With r2SCAN+rVV10, we obtain for the reaction OH* + imidazole → N2C3H3* + H2O on amorphous Al$_2$O$_3$ film surface with an areal OH density of 7.2/nm² (1.11 nm² of surface per supercell) (remark: one patch of a glass that a learned potential made; other bonds change too; the slab has a lower form) a H–O separation at the saddle point for the bond that forms of 1.12 angstrom, an Al–N separation at the saddle point for the bond that forms of 2.19 angstrom, a N–H separation at the saddle point for the bond that breaks of 1.45 angstrom, an Al–O separation at the saddle point for the bond that breaks of 1.95 angstrom, a lower limit of the transition-state imaginary frequency of 220 cm⁻¹ and a zero-point correction to the TS energy referenced to the separated reactants of -0.01 eV.
Calculations on the reaction GeH4 → GeH3* + H* (with the H going to the surface's O) on amorphous HfO$_2$ film surface with an areal OH density of 6.7/nm² (1.19 nm² of surface per supercell) with r2SCAN+rVV10 (remark: one patch of a glass that a learned potential made; other bonds change too) yield a H–O separation at the saddle point for the bond that forms of 1.24 angstrom, a Ge–Hf separation at the saddle point for the bond that forms of 3.25 angstrom, a Ge–H separation at the saddle point for the bond that breaks of 1.86 angstrom and a lower limit of the transition-state imaginary frequency of 866 cm⁻¹.
Calculations on the reaction MoOF3* + H2 → MoHF3(OH)* on amorphous SiO$_2$ with 4.1 OH nm⁻² after the reaction O-H* + MoOF$_4$ → O-MoOF$_3$* + HF (1.45 nm² of surface per supercell) with r2SCAN+rVV10 (remark: one patch of a glass that a learned potential made; the slab has a lower form) yield a H–O separation at the saddle point for the bond that forms of 1.23 angstrom, a Mo–H separation at the saddle point for the bond that forms of 1.84 angstrom, a H-H distance at the transition state, for a bond that the reaction breaks of 1.04 angstrom and a lower limit of the transition-state imaginary frequency of 1623 cm⁻¹.